| Formula | Case | Method | Net spin on all the Hf atoms [electrons] | Net spin on all the O atoms [electrons] | Net spin on all the Ti atoms [electrons] |
|---|---|---|---|---|---|
| m-HfO2 | Ti_Hf-Va_O associate, net charge -1, electron spin 1/2, host O site with 3 bonds to Hf averaging 2.08 Å, symmetry close to C1 | HSE06 hybrid DFT | -0.11 | 0.06 | 1.06 |